First-principles data

compound  system  method  remark  energy change on moving the solute from a substitutional site in bulk copper to the ruthenium fracture surface (negative if bound) [eV]
Mo at the coincidence-site interface formed by joining Cu(111) to Ru(0001)  A = 0.72 nm² per solute, coincidence lattice of 13:12 surface meshes, azimuthal rotation 16.1°, Ru strained by -2.7% and -2.7%  r2SCAN meta-GGA  not checked against measurements; an idealized interface, with no sites tried inside the Ru; the conductor would break within itself first  -0.70